Calculated properties

* Ag12Sn3Sb (Pmm2): DFT-PBEsol formation energy -0.04 eV/atom